r²SCAN+rVV10//rev-vdW-DF2 gives CCHCH(O)CC(ads) → CCCHO(ads) + CHC(ads) on Ru(10-15) (remark: not checked against measurements) a reaction energy (each species adsorbed separately) of -0.75 eV.

RPBE//rev-vdW-DF2 predicts that the reaction MoO2(acac)* → MoO2* + acac* on Mo(321) (acac: acetylacetonate) (remark: this method puts whole depositions too far uphill) has a reaction energy (each species adsorbed separately) of -1.07 eV.

RPBE//rev-vdW-DF2 gives the decomposition of chemisorbed or physisorbed ScI$_2$ to surface-bound ScI and I on Al/Sc-terminated Al$_3$Sc(111) (remark: this method puts whole depositions too far uphill) a reaction energy (each species adsorbed separately) of 0.80 eV.

rev-vdW-DF2//r²SCAN+rVV10 gives the reaction Ru(acac)2(CO)2 → Ru(acac)2(CO)* + CO (Ru(acac)2(CO)2 = bis(acetylacetonato)dicarbonylruthenium) on methylated amorphous SiO2 (a model of SiOCH), with 2.8 Si-CH3 and 1.4 OH per nm² (1.45 nm² cell) (remark: not checked against measurements; one patch of a glass that a learned potential made; the slab may have a lower form) a reaction energy (from the separated reactants to the adsorbed products) of 0.59 eV, a reaction energy (from the separated reactants to the separated products) of 0.81 eV and a desorption energy of the gaseous product of 0.22 eV.

rev-vdW-DF2//r²SCAN+rVV10 gives the reaction O-H* + Hf(NEtMe)4 → O-Hf(NEtMe)3* + HNEtMe (Hf(NEtMe)4 = tetrakis(ethylmethylamido)hafnium) at a full inhibitor layer of acetylacetone (enol) (bound by Hacac + OH* → C5H7O2* + H2O; 3.3 per nm²) on amorphous HfO2 with 6.7 OH per nm² (1.19 nm² cell) (remark: not checked against measurements; a surface atom is drawn up, over an unknown barrier; one patch of a glass that a learned potential made) a reaction energy (from the separated reactants to the adsorbed products) of 0.62 eV and a reaction energy (from the separated reactants to the separated products) of 0.74 eV.

ωB97M-V//r²SCAN+rVV10 gives the reaction N-H* + HfCl4 → N-HfCl3* + HCl at a full inhibitor layer of trichloro(propyl)silane (bound by Si(nPr)Cl3 + H* → SiC3H7Cl2* + HCl; 2.6 per nm²), less one molecule per cell, on non-crystalline Si$_3$N$_4$ with 4.3 surface NH$_2$ and 4.3 surface NH per square nanometer (1.16 nm² cell) (remark: not checked against measurements; its edge-sharing tetrahedra may be unusually reactive; one patch of a glass that a learned potential made; the slab has a lower form) a reaction energy (from the separated reactants to the separated products) of 0.69 eV.

optB88-vdW//r²SCAN+rVV10 gives the reaction [C4H9S]* + W(CO)6 → [C4H9S]W(CO)5* + CO at a full inhibitor layer of butanethiol (bound by BuSH → C4H9S* + ½ H2; 5.6 per nm²), less one molecule per cell, on TiN (100), bare (1.78 nm² cell) (remark: not checked against measurements; other bonds change too; the reference layer relaxed to a lower form) a reaction energy (from the separated reactants to the adsorbed products) of 1.67 eV.

optB88-vdW//rev-vdW-DF2 predicts that cyclo[CH$_2$CH$_2$CH$_2$CH$_2$CH](ads) → cyclo[CH$_2$CH$_2$CH$_2$CHCH](ads) + H(ads) over Al-terminated Al$_3$Ti (110) (remark: not checked against measurements) has a reaction energy (each species adsorbed separately) of 0.40 eV.